DFT results

Task: estimate the DFT (r2SCAN) result for ordered BeHg₀.₅Zn₀.₅Se₂ (space group Cm).
Answer: formation energy -0.7 eV/atom

Q: What does LDA (VWN) give for ScZn₂ (space group P3̄m1)?
A: The density of states N(E) averaged over approximately EF ± 0.2 eV is 0.589 states/eV per atom.

Task: estimate the hybrid DFT (HSE06) result for LaMgAuAg (space group R3m).
Answer: calculated Eg 0.0 eV

Task: estimate the PBEsol+DMFT result for Na3MnH6 (space group R-3) (-2.4% biaxial strain in the (11-20) plane).
Answer: largest screened d-shell local moment in the paramagnetic phase 2.228 μB and largest unscreened (instantaneous) d-shell local moment 2.507 μB

Q: What does DFT (r2SCAN) give for HfNb₃ (space group P4/mmm)?
A: The V/N is 19 Å3/atom.

Q: What does DFT (PBEsol) give for MgCd2Hg2O5 (space group P1)?
A: The bulk modulus is 102 GPa.

Q: What does DFT (r2SCAN) give for YScIn₂N₄ (space group P2/m) (-1.2% (001) biaxial strain)?
A: The longest center-to-vertex distance in the N coordination polyhedron is 2.371 Å and the (001) out-of-plane strain is 0.607 %.

Q: What does DFT (r2SCAN) give for ordered Sn₀.₅Ge₁.₅C (space group P3m1) (at 7.5 GPa) (remark: without LO-TO splitting)?
A: The highest optical phonon frequency at Γ is 694 cm-1.

Q: What does DFT (r2SCAN) give for HfMnAu₄ (space group P4/mmm) (at 8 GPa)?
A: The minimum optical phonon frequency ω_min at the Γ point (imaginary modes negative) is 63.28 cm-1.

Q: What does SevenNet-l3i5 (machine-learned potential) give for KGaSnSeS₃ (space group P1)?
A: The V/N is 30 Å3/atom.

Task: estimate the MS2 result for Zr₃NiCu₂Al₃ (space group P6̄2m).
Answer: V/N 16 Å3/atom

Q: What does B3LYP+SOC give for stannite Cu2CdSiTe4 (space group I-42m) (+0.5% biaxial strain in the (001) plane)?
A: The V/N is 30 Å3/atom.

Task: estimate the DFT (r2SCAN) result for ordered Al₁.₅Ga₀.₅NAs (space group Amm2) (remark: without LO-TO splitting).
Answer: highest optical phonon frequency at Γ 559 cm-1

Q: What does vdW-DF3-opt1 give for Ag2CaPbCl6 (space group R3)?
A: The calculated Eg is 2.8 eV.

Task: estimate the HSEsol+SOC result for ordered SrRu₂GeAs₀.₅P₀.₅ (space group Amm2) (-1% (100) biaxial strain).
Answer: calculated Eg 0.0 eV

Q: What does DFT (PBEsol) give for InGaB2N4 (space group I-42m) (+1.6% biaxial strain in the (110) plane)?
A: The V/N is 9 Å3/atom.

Task: estimate the EAM (force field) result for Au₅Cu₃ (space group P4/mmm).
Answer: second-order elastic constant C44 60.84 GPa, Poisson's ratio (Voigt–Reuss–Hill average) 0.384, polycrystalline longitudinal sound velocity 3.393 km s⁻¹, S-wave velocity of the polycrystalline material 1.473 km s⁻¹ and θD from elastic constants 200.5 K

Task: estimate the DFT (r2SCAN) result for Rb2AsOF5 (space group I4mm) (+1% biaxial strain in the (110) plane, other dimensions held) (remark: without LO-TO splitting).
Answer: highest optical phonon frequency at Γ 872 cm-1

Task: estimate the DFT (PBEsol) result for Ca₃GeO (space group Imma).
Answer: formation energy -1.6 eV/atom

Task: estimate the PBEsol+DMFT result for NiZrO₃ (space group R3̄) ((101̄0) in-plane biaxial strain of +1.5%, no out-of-plane cell relaxation).
Answer: largest screened d-shell local moment in the paramagnetic phase 1.891 μB and largest unscreened (instantaneous) d-shell local moment 1.923 μB

Task: estimate the DFT (PBEsol) result for Ti2Nb2CN3 (space group Amm2).
Answer: V/N 10 Å3/atom

Task: estimate the DFT (LDA) result for MgMn5SSe5 (space group Cm) (remark: not the ground state).
Answer: calculated Eg 0.0 eV

Q: What does DFT (PBEsol) give for Cu2CdGeSSe3 (space group Cm) (at 3 GPa) (remark: without LO-TO splitting)?
A: The highest optical phonon frequency at Γ is 357 cm-1.

Q: What does DFT (r2SCAN) give for BaSrCdAs₂ (space group Cmc2₁)?
A: The minimum optical phonon frequency ω_min at the Γ point (imaginary modes negative) is 61.54 cm-1.